Relaxed structures from a DFT study of the reaction RuCl4* + Si* → RuCl3* + SiCl* on Ru(0001) precovered with 11.8 Si per nm²

They can include metastable forms and reference structures, such as a clean host or a free molecule. Learned potentials proposed many of the starting structures, and made any amorphous part.

A slab (Ru64Si12), relaxed in rev-vdW-DF2 with the first 32 atoms held:
76
Lattice="10.8425 0 0 -5.4212 9.3898 0 0 0 25" pbc="T T F"
Ru 0 1.565 6
Ru 2.711 1.565 6
Ru 5.421 1.565 6
Ru 8.132 1.565 6
Ru -1.355 3.912 6
Ru 1.355 3.912 6
Ru 4.066 3.912 6
Ru 6.777 3.912 6
Ru -2.711 6.26 6
Ru 0 6.26 6
Ru 2.711 6.26 6
Ru 5.421 6.26 6
Ru -4.066 8.607 6
Ru -1.355 8.607 6
Ru 1.355 8.607 6
Ru 4.066 8.607 6
Ru 1.355 0.783 8.138
Ru 4.066 0.783 8.138
Ru 6.777 0.783 8.138
Ru 9.487 0.783 8.138
Ru 0 3.13 8.138
Ru 2.711 3.13 8.138
Ru 5.421 3.13 8.138
Ru 8.132 3.13 8.138
Ru -1.355 5.477 8.138
Ru 1.355 5.477 8.138
Ru 4.066 5.477 8.138
Ru 6.777 5.477 8.138
Ru -2.711 7.825 8.138
Ru 0 7.825 8.138
Ru 2.711 7.825 8.138
Ru 5.421 7.825 8.138
Ru -0.003 1.575 10.216
Ru 2.729 1.581 10.248
Ru 5.421 1.577 10.231
Ru 8.136 1.582 10.218
Ru -1.359 3.897 10.233
Ru 1.365 3.896 10.241
Ru -2.7 6.271 10.201
Ru -0.003 6.278 10.214
Ru 2.714 6.274 10.243
Ru 5.409 6.284 10.239
Ru 4.064 3.916 10.259
Ru 6.781 3.885 10.256
Ru -4.084 8.574 10.256
Ru -1.342 8.602 10.28
Ru 1.363 8.576 10.259
Ru 4.081 8.563 10.259
Ru 1.36 0.802 12.306
Ru 6.774 0.815 12.302
Ru 9.487 0.785 12.285
Ru -1.384 5.463 12.321
Ru 1.313 5.454 12.319
Ru 6.818 5.474 12.288
Ru 4.071 0.824 12.361
Ru 0.003 3.076 12.376
Ru 5.416 3.112 12.433
Ru 4.06 5.488 12.415
Ru -2.705 7.821 12.383
Ru 2.682 3.122 12.505
Ru -0.016 7.813 12.545
Ru 2.696 7.82 12.55
Ru 8.138 3.124 12.687
Ru 5.441 7.83 12.793
Si -1.206 2.093 14.343
Si 1.362 2.148 14.348
Si -2.716 4.988 14.323
Si 5.702 5.919 14.338
Si -0.126 6.015 14.296
Si 2.477 5.998 14.328
Si -1.357 8.804 14.316
Si -3.833 8.898 14.344
Si 6.564 2.133 14.365
Si 4.09 3.988 14.402
Si 1.305 8.917 14.384
Si 3.949 8.956 14.383
